Within r2SCAN on r2SCAN+rVV10 geometries, one triplet O2 molecule in Si28B6P4O75 glass (a borophosphosilicate with Si, B and P in the atomic proportions 14:3:2) (at one cell's bottleneck, in a ring of 5 Si, 1 B, 1 P and 7 O atoms, centred 2.21 Å from the nearest atom of the undisturbed glass, closest contact O to B 2.46 Å) (remark: not checked against measurements; the glass is a bond-switching model; the search can miss sites where the gas takes an electron or reacts) is found to have a barrier to permeation (highest point of the easiest path through the glass, relative to the free gas) of 0.61 eV and a barrier to diffusion (highest point of the easiest path through the glass, relative to the lowest site) of 0.69 eV.

Within r2SCAN+rVV10, antipolar Pbca ZrO2 doped with 6.25 cat.% Ce that successively fills adjacent cation planes perpendicular to the b axis of the polar phase (unstrained Zr30Ce2O64 supercell) (remark: not checked against measurements) is found to have a calculated band gap (counting any defect levels) of 2.5 eV.

Within r2SCAN meta-GGA, an In atom (bonded to 6 O; 3.80 Å from the defect) at an O vacancy holding one H (charge +1; as H on metal; the missing O was bonded to 2 In and 2 Zn; nearest metals Zn at 2.0 Å, In at 2.2 Å, In at 2.2 Å, Zn at 2.5 Å and Zn at 3.5 Å) in amorphous indium gallium zinc oxide with an atomic ratio of In:Ga:Zn = 2:1:1 (remark: such values missed their lab check, which had only other elements; a learned potential made the glass) is found to have a quadrupole coupling C_Q of ¹¹⁵In of -92 MHz and a field-gradient asymmetry η of 0.59.

Within a collision-limit estimate on ωB97M-V//PBE0-D3(BJ) with Lindemann falloff, the gas-phase reaction Ni(tmeda)Cl2 → NiCl2 + tmeda (tmeda: tetramethylethylenediamine) (remark: not checked against measurements; unsure, as CCSD(T) disagrees) is found to have a log10 of an upper bound on the rate constant in s⁻¹ (300 °C, in 100 Pa of N2) of -2.2.

Within HSE06 hybrid DFT, interstitial Fe next to interstitial H in diamond cubic Si (space group Fd-3m) (net spin 3 μB at charge +2 and 2 μB at charge +1, in a metastable form at charge +2) is found to have a mass-weighted displacement ΔQ between the charge states (+2/+1) of 1.96 amu^½ Å and a largest displacement of an atom between the charge states (+2/+1) of 0.28 Å.

the reaction Ni(CH2CHCH2)Cp(g) + 6 SiH2I2(g) → NiSi2(s) + CpH(g) + 4 SiHI3(g) + CH3CHCH2(g) + 3 H2(g) was studied in r2SCAN+rVV10//rev-vdW-DF2 (remark: this method missed its lab check, putting depositions too far uphill), where its electronic reaction energy equals -2.39 eV, its reaction free energy with each gas at 1 bar (200 °C) equals -3.23 eV, its reaction free energy with each gas at 1 bar (300 °C) equals -3.42 eV and its reaction free energy with each gas at 1 bar (400 °C) equals -3.61 eV.

the gas-phase reaction RhCl(CO)2 → RhCl(CO) + CO was studied in a collision-limit estimate on PBE0-D3(BJ) with Lindemann falloff (remark: not checked against measurements; spin-orbit coupling is treated only roughly; the products need a change of spin), where its log10 of an upper bound on the rate constant in s⁻¹ (300 °C, in 100 Pa of N2) equals -2.8.

Within ωB97X-D3(BJ), gaseous ZnCl2(OMe2)⁻ (doublet, in loosely held pieces, anion of: dichloro(dimethyl ether)zinc) is found to have a Hirshfeld charge on the Zn atom of 0.05 e, a Hirshfeld charge on each Cl atom of -0.46 e, a Hirshfeld spin population on the Zn atom of 0.80 and a Hirshfeld spin population on each Cl atom of 0.10.

Within ωB97M-V//ωB97X-D3(BJ), the formation of the CO⁺/Co(NO)⁻ ion pair in electron collisions with free Co(CO)(NO) molecules (remark: not checked against measurements; spin-contaminated) is found to have a thermochemical threshold energy at 0 K of 14.52 eV.

Within harmonic transition-state theory on rev-vdW-DF2, the reaction CH2OH* → CH2* + OH* on Al/Sc-terminated Al3Sc(111) (remark: this method missed its lab check on barriers) is found to have a log10 of the forward rate constant in s⁻¹ (200 °C) of 7.7, a log10 of the forward rate constant in s⁻¹ (300 °C) of 8.6, a log10 of the forward rate constant in s⁻¹ (400 °C) of 9.2 and a log10 of the backward rate constant in s⁻¹ (300 °C, per site at unit coverages) of -8.8.

the gas-phase dissociative ionization e⁻ + HfEt(NMe2) → HfEt⁺ (rearranged) + NMe2 + 2 e⁻ was studied in PBE0-D3(BJ)//ωB97X-D3(BJ) (remark: not checked against measurements; the spin-orbit correction may lower a closed shell slightly too much), where its thermochemical threshold energy at 0 K equals 10.09 eV.

Ca and Zr co-doped wurtzite AlN (8.33% and 8.33% of cation sites, respectively) ((0001) film, ε_xx = ε_yy = -1%, single SQS cell (Al40Ca4Zr4N48)) was studied in DFT-LDA (remark: not checked against measurements), where its static permittivity perpendicular to c (at fixed strain) equals 9.28 and its static permittivity along c (at fixed strain) equals 11.50.

The Si–vacancy pair in hcp ruthenium (space group P63/mmc, hexagonal) (most stable configuration on the diffusion path) was studied in r2SCAN meta-GGA (remark: a rival form or path lies close; the same calculation in PBEsol missed its lab check), where its relaxation volume equals -5.0 Å³.

Within RPBE-D3//r2SCAN+rVV10, Mo(CO)6 on (2×1) Si0.5Ge0.5(100) with the dimer dangling bonds saturated by hydrogen, one H per dimer atom (associative (non-dissociative) adsorption at 0.82 nm⁻²) (remark: not checked against measurements; one random arrangement of the alloy) is found to have an adsorption energy (negative if bound) of -0.41 eV.

Within r2SCAN+rVV10//rev-vdW-DF2, the reaction CH3NH2* → CH3NH* + H* on Ru/Si-terminated CsCl-type RuSi(110) (remark: not checked against measurements) is found to have a reaction energy (each species adsorbed separately) of 0.49 eV.

Mo2IrB2 (space group Pnnm) (r2SCAN structure, axes c < a < b) was studied in r2SCAN + Boltzmann transport with a constant relaxation time (remark: this method missed its lab check on Hall coefficients for a constant mean free path; the mean Hall coefficient's sign depends on the scattering that is assumed), where its ordinary weak-field Hall coefficient at 295 K (negative if electron-like) (field along a) equals -2.80 ×10⁻¹⁰ m³/C, its ordinary weak-field Hall coefficient at 295 K (negative if electron-like) (field along b) equals -5.54 ×10⁻¹⁰ m³/C, its ordinary weak-field Hall coefficient at 295 K (negative if electron-like) (field along c) equals 2.56 ×10⁻¹⁰ m³/C and its ordinary weak-field Hall coefficient at 295 K (negative if electron-like) (averaged over directions) equals -1.93 ×10⁻¹⁰ m³/C.

Within ωB97M-V without VV10//ωB97X-D3(BJ), gaseous MnOF (name: fluorooxomanganese) (remark: not checked against measurements; spin-contaminated) is found to have a mean static electronic polarizability of 4.53 Å³.

The initial uptake of tricarbonyl(trimethylenemethane)ruthenium after the inhibitor pivalic acid (100 Pa; a layer with a one-molecule gap in each cell wherever it stays) on uncovered TiN(100) compared with amorphous SiO2 having an OH density of 4.1 nm⁻² (precursor partial pressure 10 Pa) was studied in transition-state theory on optB88-vdW//r2SCAN+rVV10 (no better than guessing on published processes) (remark: r2SCAN+rVV10 missed its lab check on sticking probabilities; first steps on ideal surfaces, not a film's selectivity; one patch of a glass that a learned potential made; the limits are for a further step that takes 1 s or no time; the reference surface relaxed to a lower form; the slab has a lower form; this approach missed its lab check on selectivity; uptake on SiO2 may be too high; uptake on TiN(100) is rough), where its lower limit of log10 of the uptake rate on TiN(100) over that on SiO2 (150 °C) equals -33.5, its lower limit of log10 of the uptake rate on TiN(100) over that on SiO2 (250 °C) equals -22.9, its upper limit of log10 of the uptake rate on TiN(100) over that on SiO2 (150 °C) equals -24.6 and its upper limit of log10 of the uptake rate on TiN(100) over that on SiO2 (250 °C) equals -12.4.

Within r2SCAN meta-GGA, an O atom (bonded to 1 Ga and 3 Zn; 3.79 Å from the defect) at interstitial H (charge -1; as a hydroxyl; nearest metals Ga at 2.4 Å, Zn at 2.6 Å, In at 2.7 Å, In at 2.7 Å and Zn at 3.0 Å) in amorphous indium gallium zinc oxide with an atomic ratio of In:Ga:Zn = 1:3:6 (remark: such values missed their lab check; a learned potential made the glass; metals trap two of the electrons, and in HSE06 such forms are almost never as stable as charge +1) is found to have a quadrupole coupling C_Q of ¹⁷O of -2.65 MHz and a field-gradient asymmetry η of 0.36.

A Ga atom (with a share of the trapped electrons; neighbours O at 1.99, 2.02, 2.13 and 2.26 Å; nearest metal Ga at 2.45 Å; 1.45 Å from the defect) at an O vacancy (charge 0; the missing O was bonded to 3 Ga; nearest metals Ga at 1.4 Å, Ga at 1.5 Å, Ga at 2.3 Å, Ga at 3.2 Å and Ga at 3.6 Å) in Ga2O3 (amorphous) was studied in r2SCAN meta-GGA (remark: such values missed their lab check; a learned potential made the glass), where its quadrupole coupling C_Q of ⁷¹Ga equals -25.7 MHz and its field-gradient asymmetry η equals 0.33.

gaseous HfF4(NCMe) (name: (acetonitrile)tetrafluorohafnium) was studied in ωB97X-D3(BJ), where its Hf-F distance (center to ligand) equals 1.924 Å, its Hf-N distance equals 2.412 Å, its smallest F-Hf-F angle equals 99 degrees, its largest F-Hf-F angle equals 118 degrees, its smallest F-Hf-N angle equals 80 degrees and its largest F-Hf-N angle equals 179 degrees.

Within r2SCAN meta-GGA, an In atom (bonded to 6 O; 2.35 Å from the defect) at an O vacancy (charge +2; the missing O was bonded to 4 In; nearest metals In at 2.0 Å, In at 2.4 Å, In at 2.5 Å, In at 2.7 Å and In at 3.2 Å) in In2O3 (amorphous) (remark: such values missed their lab check, which had only other elements; a learned potential made the glass; includes a lasting rearrangement of the glass) is found to have a quadrupole coupling C_Q of ¹¹⁵In of 291 MHz and a field-gradient asymmetry η of 0.56.

Within r2SCAN molecular dynamics, the Hf recoil in hafnium oxide (HfO2) (monoclinic baddeleyite structure, axes a < b < c, β = 99°, bonded to 7 O, 192-atom cell at 0 K, kicked along [1 0.27 -0.19], 39° from pointing at a bonded neighbour, on a line that passes 0.9 Å from the O atom 4.3 Å ahead) (remark: may be off, as a trajectory didn't conserve energy well) is found to have a greatest kinetic energy of any other atom (after a recoil of 10.9 eV) of 0.6 eV and a greatest kinetic energy of any other atom (after a recoil of 11.9 eV) of 0.7 eV.

Within r2SCAN meta-GGA, a Ga atom (bonded to 4 O; 3.47 Å from the defect) at an O vacancy holding one H (charge -1; as H on metal; the missing O was bonded to 2 In and 1 Ga; nearest metals Ga at 1.5 Å, In at 1.8 Å, In at 2.3 Å, Zn at 3.1 Å and Zn at 3.2 Å) in amorphous InGaZnO4 (cooled at 3 K/ps) (remark: such values missed their lab check; a learned potential made the glass; it may ionize in a larger cell; metals trap two of the electrons, and in HSE06 such forms are almost never as stable as charge +1) is found to have a quadrupole coupling C_Q of ⁷¹Ga of 3.7 MHz and a field-gradient asymmetry η of 0.76.

Within RPBE on rescaled r2SCAN geometries, a freestanding (110) thin film (t = 1.12 nm) of molybdenum (Mo) (space group Im-3m, cubic) (5 atomic planes, ordered array of 7.1 N adatoms per nm² on the upper surface, at 300 K, current flow in the [1-1-1] direction) (remark: not checked against measurements) is found to have a ballistic conductance per width of 13.3 G₀/nm, a ballistic conductance per cross-sectional area of 0.919 ×10¹⁵ S/m², a ratio to the bulk's ballistic conductance per area of 0.753, a ratio to the bulk's conductivity (at the same constant relaxation time) of 0.518 and a ratio to the clean film's ballistic conductance (along the same crystal direction) of 0.677.

an O vacancy in amorphous In-Ga-Zn oxide (In:Ga:Zn = 1:1:2) (mean over sites) was studied in r2SCAN meta-GGA (remark: a learned potential made the glass; not checked against measurements), where its lowest single-hop barrier (charge +2, the vacancy moves) equals 0.67 eV.

Within DFT (PBEsol), antipolar o-ZrO2 (Pbca) with 3.12% anion-site N doping compensated by V_O on 1.56% of O sites (unstrained Zr32O61N2 supercell) (remark: not checked against measurements) is found to have a shortest edge of the pseudocubic cell of 5.029 Å, a middle edge of the pseudocubic cell of 5.092 Å and a longest edge of the pseudocubic cell of 5.244 Å.

the gas-phase reaction AlI3 + HF → AlFI2 + HI was studied in r2SCAN-D4//PBE0-D3(BJ), where its reaction enthalpy at 298 K equals -34.9 kJ/mol.

Within HSE06 hybrid DFT, klockmannite copper(II) selenide (space group P63/mmc, hexagonal) (r2SCAN-relaxed structure) is found to have a mean Fermi velocity of 6.39 ×10⁵ m/s.

Within transition-state theory on optB88-vdW//r2SCAN+rVV10, the reaction Ru(tmm)(CO)3 → Ru(tmm)(CO)2* + CO (Ru(tmm)(CO)3 = tricarbonyl(trimethylenemethane)ruthenium) at a full inhibitor layer of pyridine (bound by pyridine + H* → C5H6N*; 1.4 per nm²) on non-crystalline TiO2 with 4.1 surface OH groups per square nanometer (lateral cell area 1.46 nm², under 10 Pa of gas) (remark: not checked against measurements; an unconfirmed saddle; one patch of a glass that a learned potential made; the reference layer relaxed to a lower form; with estimated vibrations) is found to have a Arrhenius activation energy of the reaction from the adsorbed state (250 °C) of 1.63 eV, a log10 of the rate constant of the reaction from the adsorbed state in s⁻¹ (250 °C) of -3.0, a log10 of the reverse rate constant in s⁻¹ (250 °C) of 7.1 and a log10 of the reaction probability per collision (250 °C) of -13.3.

Within transition-state theory on rev-vdW-DF2//r2SCAN+rVV10, the reaction GeH4(g) → GeH3* + H* (dissociative adsorption) at the two atoms of one dimer (bare Si and bare Si) on clean Si(001)-2x1, one Sn in the nearest non-bonded like site of the top layer (surface cell area 2.36 nm²) (remark: r2SCAN+rVV10 missed its lab check on barriers) is found to have a log10 of the rate constant of crossing the barrier in s⁻¹ (from the adsorbed state, 800 °C) of 10.5 and a log10 of the rate constant of crossing the barrier in s⁻¹ (from the adsorbed state, 1000 °C) of 10.7.

an unsupported MgO(110) film (NaCl structure, Fm-3m, 10 cation layers) (2×2 surface unit cell, area 50 Å², H2O adsorbed on both sides, 5 on each) was studied in one-shot HSE06 on r2SCAN+rVV10 orbitals and geometries (remark: not checked against measurements; some molecules are loosely bound and turn easily; sensitive to the arrangement of H; the k-mesh can miss a band edge), where its ionisation energy (mean of both faces) equals 7.50 eV, its electron affinity (mean of both faces) equals 1.35 eV and its calculated band gap (counting any surface states) equals 6.2 eV.